Task: estimate the r2SCAN result for Nb4GaC3 (P63/mmc, No. 194).
Answer: ΔEf -0.66 eV atom⁻¹